Computed values

At the B3LYP level, Mg2ZnHgSeTe3 [Pm] (remark: doubtful: it includes the strain energy of another functional's geometry) shows an energy of mixing from Mg2Hg2SeTe3 and Mg2Zn2SeTe3 in the Pm structure of 6.241 meV/atom.